Calculations on CsLi2BS3 in Pnma, no. 62 with DFT-HSE06 yield an optical permittivity ε_opt of 3.37, an index of refraction (n) of 1.83, a birefringence magnitude of 0.107, a below-bandgap Fresnel reflectance of 0.087 and an αe of 17.0 Å³ per formula unit. With DFT-r2SCAN, we obtain for La2BiCuS5 in Pnma an optical permittivity ε_opt of 9.23, a vibrational part of the static dielectric constant of 18.6, an index of refraction (n) of 3.04, a birefringence magnitude of 0.127, a below-bandgap Fresnel reflectance of 0.255 and an αe of 36.0 Å³ per formula unit. With DFT-HSE06, we obtain for Bi4SeS5 in C2/m, no. 12 an optical permittivity ε_opt of 14.2, an index of refraction (n) of 3.77, a birefringence magnitude of 0.762, a below-bandgap Fresnel reflectance of 0.337 and an αe of 54.7 Å³ per formula unit. Calculations on YSiTe3 in P-31m, no. 162 with DFT-HSE06 yield an optical permittivity ε_opt of 7.49, an index of refraction (n) of 2.74, a birefringence magnitude of 0.472, a below-bandgap Fresnel reflectance of 0.216 and an αe of 27.1 Å³ per formula unit. Calculations on Sr2RhTaO6 in I4/m, no. 87 with DFT-HSE06 yield an optical permittivity ε_opt of 4.97, an index of refraction (n) of 2.23, a birefringence magnitude of 0.006, a below-bandgap Fresnel reflectance of 0.145 and an αe of 17.0 Å³ per formula unit. With DFT-r2SCAN, we obtain for Na5InS4 in P21/m, no. 11 an optical permittivity ε_opt of 3.72, a vibrational part of the static dielectric constant of 5.33, an index of refraction (n) of 1.93, a birefringence magnitude of 0.042, a below-bandgap Fresnel reflectance of 0.100 and an αe of 26.3 Å³ per formula unit. With DFT-HSE06, we obtain for Sc2O(TeO3)2 in C2/c, no. 15 an optical permittivity ε_opt of 3.76, an index of refraction (n) of 1.94, a birefringence magnitude of 0.063, a below-bandgap Fresnel reflectance of 0.102 and an αe of 19.2 Å³ per formula unit. Calculations on AuScO2 in R-3m with DFT-r2SCAN yield an optical permittivity ε_opt of 6.62, a vibrational part of the static dielectric constant of 7.02, an index of refraction (n) of 2.57, a birefringence magnitude of 0.267, a below-bandgap Fresnel reflectance of 0.194 and an αe of 8.59 Å³ per formula unit.